Computed values

formula; case; functional; average distance between Bi and the coordinating ring N of the ligand [Å]; d_avg(Bi–OH) [Å]; mean Bi–O(water) bond distance [Å]; nHB donated to outer-shell waters; nHB accepted from outer-shell waters
[Bi(C2H3N3)(OH)(H2O)6]²⁺(aq); "dodecahedral, singlet, ligand bound by 1 ring N, protonated at ring N; ligand, in any protonation state: 1,2,4-triazole"; B3LYP-D4/C-PCM with 12 explicit outer waters; 2.443; 2.196; 2.694; 14; 8